The P<sub>Ge</sub> defect (site 2 of 5) in Sn<sub>2</sub>Ge<sub>5</sub> (No. 2) (site fraction 1/20) was studied in HSE (remark: doubtful), where its substitution energy E<sub>sub</sub> equals 0.61 eV.
Pt5Cu3 (R-3m) was studied in LDA (VWN), where its density of states within about 0.4 eV of the Fermi energy equals 0.758 states/eV per atom.